Calculated properties

bixbyite yttrium oxide, zinc-on-yttrium substitution, charge +1, spin 1, on the Y site with 6 O at a mean 2.28 Å, about C2 symmetry, nucleus: Y with 6 O at 2.23 to 2.36 Å, 2.36 Å from the atom with the most spin, mean of 2 alike | HSE (remark: a lower, rearranged state exists; the isotropic part lacks core polarization) | isotropic ⁸⁹Y hyperfine coupling a: 2.52 MHz | axial ⁸⁹Y hyperfine coupling b (A∥ = a + 2b): 0.13 MHz